DFT results

Compound; Symmetry; Case; Functional; Remark; Result
TiSn3S4Te4; C2, #5; (100) in-plane biaxial strain of +1.5%; DFT (r2SCAN); -; "average DOS within approximately ±0.4 eV of the Fermi level 0.344 states/eV per atom; strain-induced change in total energy 1.233 meV/atom; mean in-plane stress σ∥ (positive = tensile) 0.520 GPa"
Ni2Fe2Co2Pd; Cm, #8; R3m configuration, 25% heteroatomic pairs; DFT (r2SCAN); -; "average DOS within approximately ±0.4 eV of the Fermi level 0.965 states/eV per atom; spin polarisation near the Fermi level -70.57 %; maximum site-projected spin moment 2.874 μ_B"
Pu2InGe; P4/mmm, #123; -; hybrid DFT (HSE06); "not the ground state; doubtful: it relaxed to a cell whose proportions differ from the given one's by over 8%"; "average DOS within approximately ±0.4 eV of the Fermi level 0.561 states/eV per atom; maximum site-projected spin moment 5.204 μ_B"
Pd2Ge3Si; Aem2, #39; -; DFT (PBEsol); -; average DOS within approximately ±0.4 eV of the Fermi level 0.328 states/eV per atom
Ag2CoGeSe4; Pmn21; spins parallel; DFT (PBEsol); -; "average DOS within approximately ±0.4 eV of the Fermi level 0.501 states/eV per atom; spin polarisation near the Fermi level -43.50 %; maximum site-projected spin moment 1.864 μ_B"
Nb4Pd4Si3Ge; Pm, #6; [010] axis strained by -3.6%, remaining dimensions unchanged; DFT (PBEsol); -; "average DOS within approximately ±0.4 eV of the Fermi level 0.545 states/eV per atom; strain-induced change in total energy 18.19 meV/atom; uniaxial stress (tension positive) -11.05 GPa"
mu-Ta7Co6; -; P = 6 GPa; DFT (PBEsol); -; average DOS within approximately ±0.4 eV of the Fermi level 1.000 states/eV per atom
Sn4PbAs2; P1, #1; -; hybrid DFT (HSE06); -; average DOS within approximately ±0.4 eV of the Fermi level 0.181 states/eV per atom